Ni₉ZnSn₂ [#123] by r2SCAN meta-GGA → magnetisation 0.17 T, spin polarisation at Fermi level -66 %
RbSH·H₂O [#36] by r²SCAN+rVV10 → distance to the next valence band 0.15 eV
Hf₃Ni₂AuZn₃ [#189] by r2SCAN meta-GGA → nearest neighbours (Ni–Zn) 2.54 Å, nearest neighbours (Au–Zn) 2.59 Å, nearest neighbours (Hf–Ni) 2.71 Å
NaAmTiO4 [P21/m] by r2SCAN meta-GGA → states at the Fermi level per eV per atom of its element (Am 6d) 0.027, states at the Fermi level per eV per atom of its element (Am 5f) 0.82, states at the Fermi level per eV per atom of its element (Ti 3d) 0.008, states at the Fermi level per eV per atom of its element (O 2p) 0.030